DFT results

N_O point defect close to the interface of amorphous HfO2 on amorphous InGaZn4O7, 6.5 Å into the amorphous InGaZn4O7 from interface 2, at a site bonded to 1 Ga + 1 In + 2 Zn; r²SCAN (remark: one site in one model; one charge is only metastable; the glass itself may hold the carrier; includes a wider rearrangement of the stack; not converged with the cell's size; an unsure charge correction; the same calculation in HSE06 missed its lab check); Fermi level above the amorphous InGaZn4O7 VBM at which charge states +5 and +4 have equal formation energy 1.42 eV
N_O point defect close to the interface of amorphous Al2O3 on amorphous InGaZn4O7, 1.0 Å into the amorphous InGaZn4O7 from interface 1, at a site bonded to 1 Al + 2 Ga + 1 Zn; r²SCAN (remark: one site in one model; a metastable level in HSE06; the glass itself may hold the carrier; the same calculation in HSE06 missed its lab check); Fermi level above the amorphous InGaZn4O7 VBM at which charge states 0 and -1 have equal formation energy 0.55 eV